DFT results

At the DD-PBE0 on HSE06 geometries level, Mg on B's site next to interstitial H in h-BN (P63/mmc) (at the measured lattice, charge +1, spin 1/2, about C1 symmetry, nucleus: B with 3 N at 1.44 Å, 1.44 Å from the atom with the most spin) shows an isotropic component of the boron-11 hyperfine interaction of -18.4 MHz, a b(¹¹B) (A∥ = a + 2b) of 3.39 MHz, a boron-11 quadrupole coupling constant (QCC) of 3.76 MHz and a ∫(ρ↑ − ρ↓) dV over the atom's Voronoi cell of -0.002 electrons.